orthorhombic BaSbO₂Cl [Cmcm, no. 63], Fe atom occupying a Sb lattice site (Fe_Sb); r²SCAN with HSE06 band edges; E(+/0) - E_VBM 0.37 eV; E_CBM - E(+/0) 3.61 eV; E(0/−) - E_VBM 2.20 eV; E_CBM - E(0/−) 1.78 eV
Bi4V2O11 [P-1], interstitial O; HSE06; E(+/0) - E_VBM 0.92 eV; E_CBM - E(+/0) 2.38 eV; E(0/2−) - E_VBM 1.16 eV; E_CBM - E(0/2−) 2.15 eV
monoclinic CsAgHfTe₃ [P2₁/m, no. 11], Sr atom occupying an Ag lattice site (Sr_Ag); r²SCAN+rVV10 with HSE06 band edges; E(+/0) - E_VBM 0.73 eV; E_CBM - E(+/0) 0.05 eV
trigonal SrZn₂Sb₂ [P3̄m1, no. 164], O atom occupying a Sb lattice site (O_Sb); r²SCAN+rVV10 with HSE06 band edges; E(0/−) - E_VBM 0.01 eV; E_CBM - E(0/−) 0.36 eV
MgCN2 [P63/mmc], Mg vacancy; r²SCAN with HSE06 band edges (remark: further charges may be stable); E(−/2−) - E_VBM 1.70 eV; E_CBM - E(−/2−) 3.27 eV
Ba3Sc4O9 [R-3m], Sc vacancy, site 6c at 0 0 0.28; HSE06 (remark: further charges may be stable); E(3+/2+) - E_VBM 0.32 eV; E_CBM - E(3+/2+) 4.64 eV; E(2+/+) - E_VBM 0.46 eV; E_CBM - E(2+/+) 4.49 eV; E(+/3−) - E_VBM 1.36 eV; E_CBM - E(+/3−) 3.60 eV
cubic C [Fd3̄m, no. 227], Sn-Sn pair (Sn_C–Sn_C); HSE06 (remark: Sn_C–Sn_C(+1) may not be converged; Sn_C–Sn_C(0) may not be converged); E(+/0) - E_VBM 2.06 eV; E_CBM - E(+/0) 3.25 eV
trigonal Li₃DySb₂ [P3̄m1, no. 164], Li interstitial (Liᵢ); r²SCAN with HSE06 band edges (remark: 4f levels left out); E(+/0) - E_VBM 0.12 eV; E_CBM - E(+/0) 0.01 eV
triclinic K₂Au₂SnS₄ [P1̄, no. 2], Mn atom occupying a Sn lattice site (Mn_Sn); r²SCAN+rVV10 with HSE06 band edges; E(+/0) - E_VBM 0.61 eV; E_CBM - E(+/0) 2.06 eV; E(0/−) - E_VBM 1.20 eV; E_CBM - E(0/−) 1.47 eV; E(−/2−) - E_VBM 2.04 eV; E_CBM - E(−/2−) 0.63 eV
ZnAl2S4 [Fd-3m], interstitial H; r²SCAN with HSE06 band edges; E(+/−) - E_VBM 2.31 eV; E_CBM - E(+/−) 1.12 eV
monoclinic AgCuGeSe₃ [Cc, no. 9], Al atom occupying a Ge lattice site (Al_Ge); HSE06; E(0/−) - E_VBM 0.16 eV; E_CBM - E(0/−) 0.29 eV
perovskite YGaO3 [Pnma], Y on Ga's site; r²SCAN with HSE06 band edges; E(+/0) - E_VBM 0.81 eV; E_CBM - E(+/0) 5.00 eV